Computed values

Within HSE06, substitutional Cu on the Sn site (CuSn) in SnGe5SeTe5 (Pm, monoclinic) (substituted fraction x = 1/4) (remark: doubtful: it includes the strain energy of another functional's geometry) is found to have an energy of substitution of 0.33 eV.
Within HSE06, Cd substituting for Nb in A15 Nb3Si (Pm-3n) (1 in 24) is found to have an energy of substitution of 0.91 eV.
Substitutional P on the O site (PO) (3-fold site) in SnZn2O4 (Cmmm, orthorhombic) (substituted fraction x = 1/16) was studied in r2SCAN, where its energy of substitution equals 4.85 eV.
F substituting for O in La4Cu2O (I4/mmm) (1 in 5) was studied in SOGGA11 (remark: doubtful: it includes the strain energy of another functional's geometry), where its energy of substitution equals 0.49 eV.
Substitutional Zn on the Co site (ZnCo) (3-fold site) in Co21Mn2B6 (Fm-3m, cubic) (substituted fraction x = 1/21) was studied in r2SCAN, where its energy of substitution equals 0.39 eV.
Substitutional Mn on the Fe site (MnFe) in FeBe4Si (F-43m, cubic) (substituted fraction x = 1/8) was studied in HSE06, where its energy of substitution equals 1.32 eV.
Substitutional N on the O site (NO) (site 1 of 3) in MnNaRb2O4 (P2_1/m, monoclinic) (substituted fraction x = 1/16) was studied in HSE06, where its energy of substitution equals 4.12 eV.
Within PBEsol, substitutional F on the O site (FO) in Hf3O (P6_322, hexagonal) (substituted fraction x = 1/6) is found to have an energy of substitution of 2.29 eV.
Within MACE-MPA-0 (machine-learned potential), substitutional Sn on the P site (SnP) in Ag3PSe4 (P-43n, cubic) (substituted fraction x = 1/4) is found to have an energy of substitution of -0.82 eV.
Within PBEsol, substitutional As on the S site (AsS) (site 3 of 3) in Cd6S5Se (Pmmm, orthorhombic) (substituted fraction x = 1/20) is found to have an energy of substitution of 2.02 eV.
Within LDA, substitutional Pb on the Y site (PbY) in AlYN2 (Pna2_1, orthorhombic) (substituted fraction x = 1/8) (remark: doubtful: it includes the strain energy of another functional's geometry) is found to have an energy of substitution of 5.19 eV.
Substitutional Sb on the Si site (SbSi) in Ni2LiSi (Fm-3m, cubic) (substituted fraction x = 1/8) was studied in r2SCAN, where its energy of substitution equals 1.19 eV.
Within MACE-MPA-0 (machine-learned potential), Ge substituting for Hg in cinnabar-type HgSe (P3221) (1 in 12) (remark: doubtful: it includes the strain energy of another functional's geometry) is found to have an energy of substitution of 0.11 eV.
Substitutional Bi on the Pt site (BiPt) in A15 PtMo3 (substituted fraction x = 1/8) was studied in PET-OMAD-S (machine-learned potential), where its energy of substitution equals 2.05 eV.
Within PBEsol, substitutional Bi on the P site (BiP) in GaBP2 (P-4m2, tetragonal) (substituted fraction x = 1/16) is found to have an energy of substitution of 2.34 eV.
Within AM05, substitutional Sb on the Ti site (SbTi) in rock-salt TiN (Fm-3m, cubic) (substituted fraction x = 1/27) (remark: doubtful: it includes the strain energy of another functional's geometry) is found to have an energy of substitution of 7.54 eV.